First-principles data

| formula | space group | theory | softest optical mode frequency at q = 0 (negative if unstable) [1/cm] |
|---|---|---|---|
| Mn3Fe5 | No. 229 | PET-OMat-S (machine-learned potential) | 163.6 |